First-principles data

## Pd2Au6Sn in #136
DFT (r2SCAN) results
calculated E_gap with SO coupling: 0.00 eV

## LaAg2Zn2 in I4/mmm
DFT (r2SCAN) results
CIELAB lightness L*: 85
a*: -1
CIELAB b*: 1
chroma (C*ab): 2

## HgSnTeO6 in P-31c
DFT (r2SCAN) results
magnitude of the O quadrupole coupling constant: 6.81 MHz
position of the highest-frequency peak in the oxygen NQR spectrum: 1.86 MHz

## Cu2TiSe3 in P21/m
r2SCAN+rVV10 results
formation energy per atom: -0.73 eV/atom